Computed values

According to r2SCAN, BaPdGaAl (R3m) has a magnetic moment on the barium atom of 0.12 μB, a magnetic moment on the palladium atom of 0.06 μB, a magnetic moment on the gallium atom of 0.03 μB and a magnetic moment on the aluminum atom of 0.05 μB.
According to r2SCAN, Ag5Au (P-62m) has an absorption cross section per unit volume of a small sphere in water from 400 to 700 nm of 46 μm²/μm³ and an absorption cross section per unit volume of a small sphere in water from 700 to 1350 nm of 0.81 μm²/μm³.